{"compound": "OH-terminated amorphous Al₂O₃ (7.2 OH nm⁻²)", "system": "reaction SiMe2(C2H4CF3)(NMe2) → SiMe2(C2H4CF3)* + NMe2* (SiMe2(C2H4CF3)(NMe2) = (dimethylamino)dimethyl(3,3,3-trifluoropropyl)silane), surface cell area 1.11 nm²", "method": "r2SCAN+rVV10", "remark": "crowded by its periodic images; one patch of a glass that a learned potential made; other bonds change too; the slab has a lower form", "Bader atomic charge of the O atom taking part in the reaction, at the transition state [e]": -1.56, "Bader atomic charge of the Al atom taking part in the reaction, at the transition state [e]": 2.58, "Bader atomic charge of the Si atom taking part in the reaction, at the transition state [e]": 2.95, "Bader atomic charge of the N atom taking part in the reaction, at the transition state [e]": -1.38}
{"compound": "amorphous In-Ga-Zn oxide (In:Ga:Zn = 5:1:6)", "system": "O atom (bonded to 1 In and 3 Zn; 3.63 Å from the defect) at an O vacancy holding one H (charge +1; as H on metal; the missing O was bonded to 3 In; nearest metals In at 2.1 Å, In at 2.3 Å, In at 2.6 Å, In at 2.9 Å and In at 3.3 Å)", "method": "r2SCAN", "remark": "not checked against measurements; a learned potential made the glass; without the cell's charged background, about 0.2 eV higher per unit of positive charge; with the core hole its sign may differ", "initial-state O 1s core-level binding energy shift relative to the O average in the defect-free film [eV]": 0.54, "defect-induced initial-state shift in the O 1s binding energy of the same atom [eV]": 0.04}
{"compound": "amorphous-phase InGaZnO₄", "system": "Zn atom (bonded to 5 O; 3.16 Å from the defect) at interstitial H (charge -1; as H on metal; nearest metals Zn at 1.7 Å, Ga at 1.8 Å, Zn at 2.7 Å, Ga at 2.9 Å and Zn at 3.0 Å)", "method": "r2SCAN", "remark": "such values missed their lab check; a learned potential made the glass; usually not the lowest form at this charge", "⁶⁷Zn NMR quadrupolar coupling parameter C_Q [MHz]": 27.0, "η (EFG)": 0.24}
{"compound": "reaction C2* → 2 C* on Si/Ti-terminated C54-TiSi2(131) (axes a < b < c)", "method": "harmonic transition-state theory on optB88-vdW//rev-vdW-DF2", "remark": "the same calculation in rev-vdW-DF2 missed its lab check on barriers; the surface itself rearranges; the saddle has no imaginary mode on a rigid slab; a much lower path may exist", "log10 of the site-normalized backward rate constant in s⁻¹ at unit coverages, 300 °C": 3.7}